Calculated properties

* Ti8Ta5N15 (P-1): r2SCAN meta-GGA hyperbolic bandwidth 0.00 eV, CIE 1976 a,b chroma 36, CIE L* 81, CIELAB red–green component 0.00, CIELAB b* 36, minimum plasma energy over polarizations 2.31 eV